Calculated properties

formula, case, functional, remark, result
the reaction cyclo[CCHCHCH(O)CHCH]* → cyclo[CCCHCH(O)CHCH]* + H* on Ir(100), -, rev-vdW-DF2, not checked against measurements, reaction energy (each species adsorbed separately) -0.02 eV
Al(CH3)ClI* dissociation to Al(CH3)I* + Cl* on the (110) face of Al-terminated D0₂₃ (ZrAl3-type) ZrAl3, -, RPBE//rev-vdW-DF2, this method puts whole depositions too far uphill, reaction energy (each species adsorbed separately) -0.10 eV
Langmuir–Hinshelwood step H2* + F* → HF* + H* on Al/Ru-terminated RuAl(110), -, r²SCAN+rVV10//rev-vdW-DF2, not checked against measurements; the slab's lower magnetic state isn't used, reaction energy (each species adsorbed separately) 0.71 eV
decomposition of surface-bound Rh(cyclo-CCHCHCHCH)(CH2CHCHCH2) to adsorbed Rh(CH2CHCHCH2) and adsorbed cyclo-CCHCHCHCH on rhodium (100), -, r²SCAN+rVV10//rev-vdW-DF2, "this method puts whole depositions too far uphill; an adsorbate's ring lies on the surface, and has nearly left its metal", reaction energy (each species adsorbed separately) 0.73 eV
bond scission of adsorbed (CH3)2NNH2 that gives CH3N(CH3)NH* and H* on platinum (111), -, rev-vdW-DF2, not checked against measurements, reaction energy (each species adsorbed separately) -0.01 eV
"step SiI3CH3* → CH3* + SiI3* on the tetragonal polymorph of MoSi2, (110) facet, Mo/Si-terminated", -, optB88-vdW//rev-vdW-DF2, not checked against measurements, reaction energy (each species adsorbed separately) 0.40 eV
reaction Al(CH3)3Cl* → Al(CH3)2Cl* + CH3* on Al/Cu-terminated θ-CuAl2(101), -, rev-vdW-DF2, this method puts whole depositions too far uphill, reaction energy (each species adsorbed separately) -0.73 eV
N2O* → NO* + N* on EtCp-precovered Mo(110) (2.3 EtCp/nm²), 1.75 nm² surface supercell, r²SCAN+rVV10//rev-vdW-DF2, not checked against measurements; an adsorbed state may be short-lived; it may split as it lands, reaction energy (each species adsorbed separately) -1.82 eV
reaction CHOH* → CH* + OH* on Al/Cu-terminated η2-CuAl(001) (axes b < c < a), -, optB88-vdW//rev-vdW-DF2, not checked against measurements, reaction energy (each species adsorbed separately) -1.49 eV
H-covered Ge(001)-2×1, "reaction SiCl4(g) + H* → SiCl3* + HCl(g) (exchange with a surface group; the two bonds swap partners) at a surface Ge atom, surface cell area 2.56 nm²", ωB97M-V//r²SCAN+rVV10, not checked against measurements, reaction energy (from the separated reactants to the separated products) 0.21 eV
"cleavage of hydrogen from surface-bound CH3CCH2, with CH3CCH and H both staying adsorbed, on NiAl(100) terminated by aluminum", -, RPBE//rev-vdW-DF2, not checked against measurements, reaction energy (each species adsorbed separately) -0.31 eV
the reaction N2O* → NO* + N* on Ru(0001) precovered with 2.9 CH2CHCH2 per nm², 1.02 nm² cell, r²SCAN+rVV10//rev-vdW-DF2, not checked against measurements, reaction energy (each species adsorbed separately) -2.11 eV
Si(100)-(2×1):Cl with one Cl on each dimer atom, "etch step (*Si)2(*SiCl)SiCl + Br(g) → Si-Br-Si, with the radical bridging the two atoms whose bond has parted (Br• breaking the Si-Si dimer bond), surface unit cell of 1.18 nm²", rev-vdW-DF2//r²SCAN+rVV10, not checked against measurements; its electronic state is in doubt; other bonds change too; without the halogen atom's spin-orbit coupling, reaction energy (from the separated reactants to the product) -0.98 eV
the reaction Hf(CH3)(NH3)Cp2* → Hf(CH3)(NH2)Cp2* + H* on Hf/N-terminated HfN(100), -, r²SCAN+rVV10//rev-vdW-DF2, this method puts whole depositions too far uphill, reaction energy (each species adsorbed separately) -2.48 eV
"surface reaction CHC(C)NH_ads → CHC(C)N_ads + H_ads on CoSi2(110), Co/Si termination", -, RPBE//rev-vdW-DF2, not checked against measurements, reaction energy (each species adsorbed separately) 0.18 eV